Computed values

At the r2SCAN level, wurtzite AlN with Yb on 25% of the cation sites (stress-free, one quasi-random Al36Yb12N48 cell, lowest unconstrained path found for polarization reversal in 48 formula units) (remark: not checked against measurements) shows a switching barrier of 65.4 meV per formula unit.
At the r2SCAN-D4//ωB97X-D3(BJ) level, electron-impact ion-pair formation from gas-phase MgCl(SH) giving Mg(SH)⁺ and Cl⁻ (remark: not checked against measurements) shows a thermochemical threshold energy at 0 K of 8.51 eV.
According to B3LYP-D4/C-PCM with no outer waters, aqueous-phase [Sn(NH3)(H2O)5]2+ (distorted pentagonal pyramidal, singlet) has a bond length from Sn to ammonia of 2.293 Å, a shortest bond length from Sn to water of 2.580 Å and a longest bond length from Sn to water of 2.626 Å.
At the transition-state theory with Eckart tunneling on PW6B95-D3(BJ)//ωB97X-D3(BJ) level, the gas-phase oxygen transfer Rh(acac)(CO) + N2O → RhO(acac)(CO) + N2 (acac: acetylacetonate) (remark: the same calculation in ωB97M-V missed its lab check on rates; spin-contaminated; needs a change of spin, so may be far slower) shows a log10 of the rate constant in cm³ molecule⁻¹ s⁻¹ (100 °C, singlet path, high-pressure limit) of -21.0, a log10 of the rate constant in cm³ molecule⁻¹ s⁻¹ (200 °C, singlet path, high-pressure limit) of -19.5, a log10 of the rate constant in cm³ molecule⁻¹ s⁻¹ (300 °C, singlet path, high-pressure limit) of -18.4 and a log10 of the rate constant in cm³ molecule⁻¹ s⁻¹ (400 °C, singlet path, high-pressure limit) of -17.6.
At the r2SCAN level, an O atom (bonded to 4 Zn; 3.09 Å from the defect) at interstitial H (charge -1; as H on metal; nearest metals Zn at 1.6 Å, Zn at 1.7 Å, Zn at 2.2 Å, Zn at 2.8 Å and Zn at 3.2 Å) in amorphous Ga-Zn-O with Ga:Zn = 1:5 (remark: such values missed their lab check; a learned potential made the glass; usually not the lowest form at this charge; includes a lasting rearrangement of the glass; the sign means little, as η is near 1) shows a quadrupole coupling C_Q of ¹⁷O of 2.60 MHz and a field-gradient asymmetry η of 0.91.
At the PBEsol level, Mg-doped polar orthorhombic (Pca2_1) Hf0.5Zr0.5O2 with Mg on 3.12% of cation sites, compensating vacancies on 1.56% and uncompensated vacancies on 3.12% of the O sites (zero pressure, one Zr16Hf15MgO61 SQS) (remark: not checked against measurements) shows a mean static permittivity (at fixed strain) of 25.4, a mean optical permittivity of 5.65, a static permittivity along the long axis a (at fixed strain) of 21.9, a static permittivity along b (at fixed strain) of 27.4 and a static permittivity along the polar axis c (at fixed strain) of 27.0.
At the ωB97X-D3(BJ) level, gaseous AlMe(NH2)⁻ (singlet, anion of: amido(methyl)aluminium) shows a Hirshfeld charge on the Al atom of -0.24 e, a Hirshfeld charge on the methyl ligand of -0.40 e and a Hirshfeld charge on the amido ligand of -0.35 e.
According to ωB97M-V//ωB97X-D3(BJ), the gas-phase dissociative ionization e⁻ + In(OH) → In + OH⁺ + 2 e⁻ (remark: not checked against measurements) has a thermochemical threshold energy at 0 K of 16.97 eV.
According to ωB97X-D3(BJ), the product complex of the gas-phase ligand exchange Rh(Me-amd)(CO)2 + AlH3 → RhH(CO)2 + AlH2(Me-amd) (singlet; Me-amd: N,N'-dimethylacetamidinate) has a Al-N distance (bond that the reaction forms) of 1.94 Å and a Al-N Mayer bond order (bond that the reaction forms) of 1.35.
At the r2SCAN-D4//PBE0-D3(BJ) level, the gas-phase reaction Be(NEt2)2 → BeH(NEt2) + EtN=CHMe (remark: not checked against measurements) shows a reaction enthalpy at 298 K of 171.4 kJ/mol.
According to PBEsol with spin–orbit coupling + Landauer transport, the asymmetric 46.4° grain boundary (12 -11 5)/(16 -3 -5) (Σ29) in fcc Ir (remark: the same calculation in r2SCAN missed its lab check) has a specific resistance of 0.629 fΩ m², a mean electron reflection probability (incident from the (12 -11 5) grain) of 53.9 %, a mean electron reflection probability (incident from the (16 -3 -5) grain) of 55.4 % and a Landauer conductance per area of 0.8684 ×10¹⁵ S/m².
At the r2SCAN on HSE06 geometries level, a vacancy of Al next to interstitial H in α-Al2O3 [R-3c] (charge 0, spin 1, about C1 symmetry, nucleus: O with 4 Al at 1.87 to 2.01 Å, 2.5 Å from the atom with the most spin) (remark: the ground state is unsure; the sign means little, as η is near 1) shows a quadrupole coupling eQVzz/h of ¹⁷O of -0.92 MHz.